First-principles data

According to r2SCAN, Gd3Ni6In2 (space group Im-3m) (remark: the magnetic order is undecided) has a largest atomic moment of 7.08 μB, a magnetisation of 1.35 T, a size of the spin polarisation at Fermi level of 5 % and a lead of parallel spins over the best other order of 1 meV per magnetic atom.
According to r2SCAN, the (20-21) surface of NdGa3 (space group P63/mmc) has a work function of 3.93 eV.
According to r2SCAN, Tm2AgIn (space group P4/mmm) has a shear modulus of 34 GPa and a Young's modulus of 89 GPa.
According to r2SCAN+rVV10, ordered Sr0.5Ca0.5I2 (space group P2/m) has a formation energy of -1.89 eV per atom.
At the r2SCAN level, Ba2PdCu (space group R3m) shows a formation energy of -0.33 eV per atom.
At the HSEsol level, Sr3Ga2O6 (space group R3c) shows a computed least direct gap of 4.69 eV, a computed band gap with spin-orbit coupling of 4.69 eV, a density of 4.83 g/cm³ and an energy above competing phases of 19 meV/atom.
According to r2SCAN, the (101) surface of LiMgSbO4 (space group Imma) has a surface energy of 1.11 J/m².
According to r2SCAN0, Cs24Pr7CrO24 (space group Cm) has a formation energy of -1.90 eV per atom.
At the r2SCAN level, the (001) surface of Mn2CoGa (space group Imm2) shows an adsorption energy of O by r2SCAN of -1.39 eV, an adsorption energy of C by r2SCAN of 1.46 eV and an adsorption energy of C less that of O by r2SCAN of 2.849 eV.
At the HSE06 level, Zr3WN6 (space group R3) shows a computed least direct gap of 2.29 eV and a computed band gap with spin-orbit coupling of 2.23 eV.
According to r2SCAN, Sc4Sn2C (space group I4/mmm) has an elongation of the equilibrium shape of 1, a flatness of the equilibrium shape of 1.966, a share of the equilibrium shape on its main form of face of 52 %, a mean surface energy of the equilibrium shape of 1.06 J/m², a formation energy of a 5 nm particle of -0.647 eV per atom and a sphericity of the equilibrium shape of 0.81.
According to the study of doping limits (r2SCAN+rVV10, against HSE06's band edges), AgCuAl2Te2Se2 (space group C2) has a n-type doping limit below the conduction-band bottom of 0.98 eV and a p-type doping limit above the valence-band top of 0.04 eV.